{"compound": "CsKPdH2", "space_group": "R3m, no. 160", "method": "r2SCAN meta-GGA", "electron effective mass m* [m0]": 0.78}